Computed values

The band of the Si-H stretch of SiH2 bonded to Ge and Si (2 modes per cell) at the reacting site after the step Si2H6(g) → Si2H5* + H* (at two bonded surface atoms (bare Ge and bare Ge)) on Si(110) with adsorbed H covering the rest of the surface (1.3 nm² supercell) was studied in r²SCAN+rVV10 (remark: not checked against measurements; this method's intensities are noisy on Si and Ge, and weak ones by twofold or more; the product may have lower forms), where its infrared intensity (per cell, field normal to the surface) equals 9.9 km/mol.